r2SCAN meta-GGA predicts that PdSe (P4_2/m, tetragonal) has an energy of formation of -0.40 eV per atom. r2SCAN+SOC predicts that a (010)-oriented ZrTiN surface (Pmmn, orthorhombic) (10.3-Å-thick slab) has a density of states within about 0.2 eV of the Fermi level of 0.702 states/eV per atom. mBEEF gives Sn4S5Te3 (P3m1) a density of states within about 0.4 eV of the Fermi level of 0.268 states/eV per atom. r2SCAN meta-GGA gives Fe5Co6Ge (Immm, orthorhombic) a lattice constant a of 4.028 Å, a lattice constant b of 5.675 Å and a lattice constant c of 12.10 Å. r2SCAN meta-GGA predicts that a neutral missing copper atom (v_Cu) in Ag4CuIn (P4/mmm, tetragonal) (24-site supercell) has a mean outward shift of the defect site's first shell of neighbours of -0.073 Å and a largest shift of a host atom of 0.075 Å. AM05 gives a silicon substitutional on antimony (Si_Sb) in K2Li4AsSb (Pmm2, orthorhombic) (1 of 4 replaced) (remark: doubtful: the moment doesn't fit the electron count, so bands are partly filled on this k-mesh) a net spin moment of the cell of 0.777 μB and a largest spin moment on one atom of 0.127 μB. HSE06 hybrid DFT gives In3S4 (P-1, triclinic) a density of states within about 0.4 eV of the Fermi level of 0.154 states/eV per atom. HSE12s gives the (010) surface of InAl4As3Sb2 (Imm2) (6.3 Å film) an electron affinity of 4.83 eV. HSE06 hybrid DFT gives a neutral missing zinc atom (v_Zn) (8-fold site) in Ba2Pt3Zn6 (P31m, trigonal) (33-atom cell, μi = μi(pure element)) (remark: doubtful: it includes the strain energy of another functional's geometry) a defect formation energy of 0.66 eV. DFT (PBEsol) gives a chromium substitutional on calcium (Cr_Ca) in powellite (CaMoO4) (1 of 4 replaced) a net spin moment of the cell of 4 μB and a largest spin moment on one atom of 3.002 μB. r2SCAN meta-GGA predicts that a freestanding sheet of Nb3Se2 has a work function of 4.07 eV. HSE06+D3(BJ) predicts that a freestanding sheet of NbMoSe4 (C2/m, monoclinic) (number of layers: 3) has a calculated band gap of 0.00 eV. PET-MAD-S 1.6+D3(BJ) (machine-learned potential) gives Cd3Hg2S4Se (I-4m2) a shear modulus (Hill average) of 13.23 GPa, a Young's modulus (Hill average) of 36.90 GPa, an elastic constant C11 of 81.42 GPa, an elastic constant C12 of 39.81 GPa, an elastic constant C13 of 53.77 GPa and an elastic constant C33 of 66.84 GPa. PET-OMat-S (machine-learned potential) predicts that rock-salt YSb has a longitudinal speed of sound in a polycrystal of 4.164 km/s, a transverse speed of sound in a polycrystal of 2.309 km/s and an elastic Debye temperature of 246.8 K. DFT (PBEsol) gives a (001)-oriented NbVSi surface (Pnma, orthorhombic) (3.9-Å-thick slab) a density of states within about 0.2 eV of the Fermi level of 0.886 states/eV per atom. r2SCAN+rVV10 predicts that Zr2Ni3CuGa2 (P3m1, trigonal) (remark: doubtful: it includes the strain energy of another functional's geometry) has an energy of formation of -0.56 eV per atom. HSE03 predicts that NbNiGe (Pnma, orthorhombic) has a density of states within about 0.4 eV of the Fermi level of 0.457 states/eV per atom. DFT (PBEsol) gives a chlorine substitutional on tellurium (Cl_Te) in a sheet of Sc2PTe2 (doped with 12.5% chlorine) a work function of 5.35 eV. In experiments on AgInTe2 (I-42d), the formation enthalpy is -123 kJ/mol. DFT (PBEsol) gives AgInTe2 (P2_1, monoclinic) an energy of formation of -0.19 eV per atom. r2SCAN meta-GGA gives TaTi15Ru12Cu4 (Fmmm) a density of states within about 0.4 eV of the Fermi level of 0.546 states/eV per atom. HISS gives a (010)-oriented LuB2C surface (Pbam, orthorhombic) (13.5-Å-thick slab) a calculated band gap of 0.00 eV. BEEF-vdW gives Co3Ga2Al2 (R-3m, rhombohedral) a density of states within about 0.2 eV of the Fermi level of 0.701 states/eV per atom. BEEF-vdW gives a neutral native nitrogen interstitial (N_i) in HfTa3Nb2N6 (P3m1, trigonal) (48-site supercell) a density of states within about 0.4 eV of the Fermi level of 0.229 states/eV per atom. rev-vdW-DF2 gives RuAg2S2F4 (C2/m, monoclinic) a mean distance from S to its nearest neighbour of 2.306 Å.